Task: estimate the r²SCAN+rVV10 result for LiMgSeH (R-3m).
Answer: direction-averaged hole mass m<sub>h</sub> (harmonic mean) 0.755 m0

Q: What does WC give for Mg<sub>2</sub>LaSbO<sub>6</sub> (R3)?
A: The direction-averaged hole mass m<sub>h</sub> (harmonic mean) is 2.393 m0.

Q: What does DFT-PBEsol give for In<sub>2</sub>Al<sub>3</sub>AsP<sub>4</sub> (R3m)?
A: The direction-averaged hole mass m<sub>h</sub> (harmonic mean) is 0.254 m0.

Task: estimate the DFT-PBEsol result for tetragonal CdTaNO2 (P4mm) (remark: doubtful).
Answer: direction-averaged hole mass m<sub>h</sub> (harmonic mean) 0.794 m0

Task: estimate the DFT (LDA) result for Sr<sub>2</sub>SeI<sub>2</sub> (R-3m).
Answer: direction-averaged hole mass m<sub>h</sub> (harmonic mean) 0.497 m0, Hill shear modulus 12.99 GPa, Young's modulus (Voigt–Reuss–Hill average) 33.10 GPa, stiffness matrix element C11 47.70 GPa and stiffness matrix element C12 14.07 GPa

Q: What does r²SCAN+D3(BJ) give for C<sub>26</sub>H<sub>10</sub>F<sub>2</sub>N<sub>4</sub>S<sub>2</sub> (P-1) (under an applied pressure of 4 GPa) (remark: doubtful: the cell isn't fully relaxed)?
A: The direction-averaged hole mass m<sub>h</sub> (harmonic mean) is 1.158 m0.

Task: estimate the DFT-r2SCAN result for Rh4Sb4SeS3 (R3).
Answer: direction-averaged hole mass m<sub>h</sub> (harmonic mean) 0.404 m0

Q: What does r²SCAN+rVV10 give for C<sub>6</sub>H<sub>10</sub>S<sub>2</sub> (P2<sub>1</sub>/c) (-0.75% (001) biaxial strain)?
A: The direction-averaged hole mass m<sub>h</sub> (harmonic mean) is 1.370 m0.

Q: What does rVV10 give for C<sub>6</sub>H<sub>14</sub>P<sub>4</sub>O<sub>4</sub>Te<sub>2</sub> (P-1) (-1.2% (001) biaxial strain)?
A: The direction-averaged hole mass m<sub>h</sub> (harmonic mean) is 1.804 m0, the energy relative to the unstrained structure is 0.240 meV per atom and the ⟨σ<sub>∥</sub>⟩ (tension positive) is -0.229 GPa.

Q: What does DFT (LDA) give for C<sub>10</sub>H<sub>8</sub>N<sub>6</sub> (P2<sub>1</sub>) (under an applied pressure of 0.5 GPa) (remark: doubtful)?
A: The direction-averaged hole mass m<sub>h</sub> (harmonic mean) is 5.733 m0.

Task: estimate the DFT-r2SCAN result for CsBe4As3 (P4/mmm).
Answer: direction-averaged hole mass m<sub>h</sub> (harmonic mean) 0.282 m0

Task: estimate the r²SCAN+D3(BJ) result for Na<sub>4</sub>SrTe<sub>2</sub>F<sub>2</sub> (P4/mmm).
Answer: direction-averaged hole mass m<sub>h</sub> (harmonic mean) 1.017 m0

Task: estimate the rev-vdW-DF2 result for SnH3Cl (Cmc21).
Answer: direction-averaged hole mass m<sub>h</sub> (harmonic mean) 1.690 m0

Q: What does DFT (LDA) give for BaSiF<sub>6</sub> (R-3) (at the lattice parameters of SrSiF<sub>6</sub>) (remark: doubtful)?
A: The direction-averaged hole mass m<sub>h</sub> (harmonic mean) is 2.161 m0.

Q: What does DFT-r2SCAN give for CdZn<sub>4</sub>S<sub>2</sub>Se<sub>3</sub> (R3m)?
A: The direction-averaged hole mass m<sub>h</sub> (harmonic mean) is 0.323 m0.

Q: What does WC give for Sr<sub>4</sub>Si<sub>3</sub>O<sub>10</sub> (I4/mmm)?
A: The direction-averaged hole mass m<sub>h</sub> (harmonic mean) is 1.101 m0.